PET-OMAD-S (machine-learned potential) predicts that cubic Ag3 As1 O4 (#218) (+1% biaxial strain in the (001) plane) has a strain energy per atom of 0.677 meV atom⁻¹ and an average of the two in-plane principal stresses (tension taken as positive) of 0.770 GPa.
HSE06 gives tetragonal Au3 Ga1 Sb2 (#139) (remark: doubtful: it includes the strain energy of another functional's geometry) a ΔHf of -0.02 eV per atom.
r2SCAN+SOC gives TiHfSb (I4mm) (on the lattice of TiNbSb) a D(E) averaged from about 0.2 eV below to about 0.2 eV above EF of 0.912 states/eV per atom and a mean Fermi velocity ⟨vF⟩ of 2.471 10⁵ m/s.
MACE-MPA-0 (machine-learned potential) predicts that trigonal Al3 Cu4 Rh1 (#156) (remark: without LO-TO splitting) has a highest Γ-point phonon frequency of 324 1/cm.